{"compound": "adsorbate-free Cu(111)", "system": "surface Cu atom (bonded to 9 Cu, and to C of the adsorbate; 0.1 Å above the adsorbate-free surface's top heavy atom; one of 3 alike) beside the adsorbed product of the step Pt(MeCp)Me3 → Pt(MeCp)Me2* + Me*, coverage = 1.14/nm2", "method": "PBEsol ΔSCF on r2SCAN+rVV10 geometries", "remark": "its lab check passed, but had no case like this; the product may have lower forms", "binding energy of the Cu 2p3/2 photoemission line (zero at the Fermi level, calibrated using one measured line) [eV]": 932.65, "Cu 2p3/2 CLS relative to the substrate component [eV]": -0.16}